Computed values

crystal, space group, system, method, remark, result
CaO₄W, "Cmc2₁, #36", -, r²SCAN, -, largest electrons' part of the Pockels coefficient 2.50 pm/V
Zn2SeS, P-4m2, at 300 K, r²SCAN, -, median free path (heat carriers) 290 nm; median speed (heat carriers) 2.6 km/s; median lifetime (heat carriers) 82 ps
K₃MnO₄, "I4̄2m, #121", -, r2SCAN+U and HSE06, -, electronic permittivity 2.65; refractive index 1.63; birefringence 0.013; reflectance below the gap 0.057; electronic polarisability 12.4 Å³ per formula unit; highest polar longitudinal frequency 825 cm-1
As₂Cd₂Sr, "P3̄m1, #164", mobile electrons, r2SCAN+SOC, "The undoped crystal's own electrons and holes change the coefficient by 10 μV/K or more up to 10¹⁸ per cm³ at 900 K, and the second set's often at heavier doping and lower temperature too. Those values hang on the gap, and on giving electrons and holes the same relaxation time. r2SCAN usually makes a gap too narrow. HSE06 gives these bands a gap of 0.84 eV", Seebeck coefficient at 600 K (doping 1e+18 per cm³) -374 μV/K; Seebeck coefficient at 600 K (doping 1e+19 per cm³) -214 μV/K; Seebeck coefficient at 600 K (doping 1e+20 per cm³) -89 μV/K
Nb₂O₁₅P₄, "P2₁, #4", -, r²SCAN, -, electron Frohlich coupling 7.08; mean longitudinal polar phonon 80 meV
H₄N₂Sr, "I4₁/amd, #141", free holes, HSE06+SOC, -, Seebeck coefficient at 900 K (doping 1e+18 per cm³) 819 μV/K; Seebeck coefficient at 900 K (doping 1e+19 per cm³) 620 μV/K; Seebeck coefficient at 900 K (doping 1e+20 per cm³) 422 μV/K; Seebeck coefficient at 900 K (doping 1e+21 per cm³) 222 μV/K
BaLaAlO4, P212121, -, r²SCAN, signs depend on the cell's orientation, piezoelectric stress coefficient (e14) -0.07 C/m²; piezoelectric stress coefficient (e25) -0.13 C/m²; piezoelectric stress coefficient (e36) -0.01 C/m²
CaO₄U, "R3̄m, #166", free holes, r2SCAN+SOC, -, Seebeck coefficient at 600 K (doping 1e+18 per cm³) 860 μV/K; Seebeck coefficient at 600 K (doping 1e+19 per cm³) 662 μV/K; Seebeck coefficient at 600 K (doping 1e+20 per cm³) 464 μV/K; Seebeck coefficient at 600 K (doping 1e+21 per cm³) 266 μV/K